ωB97M-V/SMD//B3LYP-D4 gives the first intermediate in the aqueous cleavage of the Si-C bond of Si(OH)2F-CH3 (a cluster model of a low-k organosilicate) by two HF (3 further explicit waters, etchant at 1 mol/L, its parts already together, associative path; at this point: adduct) a Wiberg bond index of the Si–C bond to the leaving group of 0.78, an IAO-derived charge of the silicon center of 1.87 e and an intrinsic atomic orbital (IAO) charge of the departing carbon of -0.93 e.
ωB97M-V/SMD//B3LYP-D4 gives the first intermediate in the aqueous oxidation of the Si-C bond of SiF3-CH2SiH3 (a cluster model of SiC or SiCO) by H2O2 with F⁻ (3 further explicit waters, etchant at 1 mol/L, its parts already together, multistep oxidation; at this point: adduct) a Wiberg bond index of the Si–C bond to the leaving group of 0.76, an IAO-derived charge of the silicon center of 1.95 e and an intrinsic atomic orbital (IAO) charge of the departing carbon of -1.13 e.
ωB97M-V/SMD//B3LYP-D4 gives the second intermediate in the aqueous cleavage of the Si-C bond of SiF3-CH3 (a cluster model of a low-k organosilicate) by water (6 further explicit waters, in pure water, associative path; at this point: adduct) a Wiberg bond index of the Si–C bond to the leaving group of 0.78, an IAO-derived charge of the silicon center of 1.90 e, an intrinsic atomic orbital (IAO) charge of the departing carbon of -0.94 e and a Wiberg bond index of the newly formed Si–O bond of 0.69.
ωB97M-V/SMD//B3LYP-D4 gives the first transition state in the aqueous cleavage of the Si-C bond of Si(OH)F2-CH2SiH3 (a cluster model of SiC or SiCO) by two HF (3 further explicit waters, etchant at 1 mol/L, its parts already together, associative path; at this point: Si-F forms and 4 H transfers) a Wiberg bond index of the Si–C bond to the leaving group of 0.79, an IAO-derived charge of the silicon center of 1.90 e, an intrinsic atomic orbital (IAO) charge of the departing carbon of -1.13 e and a WBI(Si–F, forming) of 0.23.
ωB97M-V/SMD//B3LYP-D4 predicts that the intermediate in the aqueous cleavage of the Si-C bond of Si(OSiH3)(OH)2-CH3 (a cluster model of a low-k organosilicate) by F⁻ with NH4⁺ (3 further explicit waters, etchant at 1 mol/L, its parts already together, associative path; at this point: adduct) has a Wiberg bond index of the Si–C bond to the leaving group of 0.77, an IAO-derived charge of the silicon center of 1.81 e, an intrinsic atomic orbital (IAO) charge of the departing carbon of -0.92 e and a Wiberg bond index of the newly formed Si–F bond of 0.45.